At the hybrid DFT (HSE06) level, Cs1 La1 Mg1 Te3 (space group Cmcm) shows a calculated E$_{gap}$ of 2.51 eV. At the DD-r²SCANH with spin-orbit coupling level, wurtz-stannite Cu$_2$MgSe$_4$Si shows a calculated E$_{gap}$ of 2.32 eV. At the hybrid DFT (HSE06) level, AgGa$_{15}$Ge$_4$Sb$_8$Te$_4$ (space group No. 8) shows a calculated E$_{gap}$ of 0.00 eV. According to hybrid DFT (HSE06), Sc7Pt2Te2 (space group Imm2) has a calculated E$_{gap}$ of 0.00 eV.